| formula | space group | functional | E_mix (ref. Ta2Co and Ta2Ni, both I4/mcm) [meV atom⁻¹] |
|---|---|---|---|
| Ta4CoNi | I422 | EAM (force field) | 0.620 |